DFT results

## ZrCu4Se4 (I-42m, no. 121)
r2SCAN results
frequency of the most intense Raman mode: 251 cm⁻¹
% of total integrated Raman intensity in the dominant peak: 43
differential Raman cross section per unit volume of the strongest line: 5600 ×10⁻⁹ per cm per sr
total Raman scattering efficiency S: 13000 ×10⁻⁹ per cm per sr
orientationally averaged clamped-ion permittivity: 8.63

## SnGeS3 (P21/c, no. 14)
r2SCAN+rVV10 and r2SCAN results
frequency of the most intense Raman mode: 363 cm⁻¹
% of total integrated Raman intensity in the dominant peak: 22
differential Raman cross section per unit volume of the strongest line: 3600 ×10⁻⁹ per cm per sr
total Raman scattering efficiency S: 16000 ×10⁻⁹ per cm per sr
orientationally averaged clamped-ion permittivity: 7.18

## ZnMgGeO4 (P4122, no. 91)
r2SCAN results
frequency of the most intense Raman mode: 729 cm⁻¹
% of total integrated Raman intensity in the dominant peak: 41
differential Raman cross section per unit volume of the strongest line: 45 ×10⁻⁹ per cm per sr
total Raman scattering efficiency S: 110 ×10⁻⁹ per cm per sr
orientationally averaged clamped-ion permittivity: 3.55

## tetragonal silver tetraiodomercurate
r2SCAN+rVV10 and r2SCAN results
frequency of the most intense Raman mode: 118 cm⁻¹
% of total integrated Raman intensity in the dominant peak: 53
differential Raman cross section per unit volume of the strongest line: 3300 ×10⁻⁹ per cm per sr
total Raman scattering efficiency S: 6200 ×10⁻⁹ per cm per sr
orientationally averaged clamped-ion permittivity: 5.24

## Sn3BaO4 (P-62c, no. 190)
r2SCAN results
frequency of the most intense Raman mode: 380 cm⁻¹
% of total integrated Raman intensity in the dominant peak: 29
differential Raman cross section per unit volume of the strongest line: 720 ×10⁻⁹ per cm per sr
total Raman scattering efficiency S: 2500 ×10⁻⁹ per cm per sr
orientationally averaged clamped-ion permittivity: 5.50

## Ba2CaWO6 (C2/m)
r2SCAN results
frequency of the most intense Raman mode: 830 cm⁻¹
% of total integrated Raman intensity in the dominant peak: 28
differential Raman cross section per unit volume of the strongest line: 140 ×10⁻⁹ per cm per sr
total Raman scattering efficiency S: 510 ×10⁻⁹ per cm per sr
orientationally averaged clamped-ion permittivity: 4.17

## wolframite-type ScNbO4 (P2/c)
r2SCAN results
frequency of the most intense Raman mode: 505 cm⁻¹
% of total integrated Raman intensity in the dominant peak: 13
differential Raman cross section per unit volume of the strongest line: 230 ×10⁻⁹ per cm per sr
total Raman scattering efficiency S: 1700 ×10⁻⁹ per cm per sr
orientationally averaged clamped-ion permittivity: 4.98

## Ag2CuAsO4 (P1)
r2SCAN results
frequency of the most intense Raman mode: 176 cm⁻¹
% of total integrated Raman intensity in the dominant peak: 22
differential Raman cross section per unit volume of the strongest line: 8500 ×10⁻⁹ per cm per sr
total Raman scattering efficiency S: 39000 ×10⁻⁹ per cm per sr
orientationally averaged clamped-ion permittivity: 6.28

## BeMgSi2As4 (I-4, no. 82)
r2SCAN results
frequency of the most intense Raman mode: 187 cm⁻¹
% of total integrated Raman intensity in the dominant peak: 26
differential Raman cross section per unit volume of the strongest line: 2000 ×10⁻⁹ per cm per sr
total Raman scattering efficiency S: 7400 ×10⁻⁹ per cm per sr
orientationally averaged clamped-ion permittivity: 9.40

## In3BiS6 (P21/m, no. 11)
r2SCAN+rVV10 and r2SCAN results
frequency of the most intense Raman mode: 263 cm⁻¹
% of total integrated Raman intensity in the dominant peak: 29
differential Raman cross section per unit volume of the strongest line: 5200 ×10⁻⁹ per cm per sr
total Raman scattering efficiency S: 18000 ×10⁻⁹ per cm per sr
orientationally averaged clamped-ion permittivity: 8.40

## AuAgY2O4 (P-6m2, no. 187)
r2SCAN results
frequency of the most intense Raman mode: 606 cm⁻¹
% of total integrated Raman intensity in the dominant peak: 30
differential Raman cross section per unit volume of the strongest line: 80 ×10⁻⁹ per cm per sr
total Raman scattering efficiency S: 260 ×10⁻⁹ per cm per sr
orientationally averaged clamped-ion permittivity: 4.87

## InAsS3 (Pnma)
r2SCAN+rVV10 and r2SCAN results
frequency of the most intense Raman mode: 66 cm⁻¹
% of total integrated Raman intensity in the dominant peak: 18
differential Raman cross section per unit volume of the strongest line: 7000 ×10⁻⁹ per cm per sr
total Raman scattering efficiency S: 40000 ×10⁻⁹ per cm per sr
orientationally averaged clamped-ion permittivity: 7.89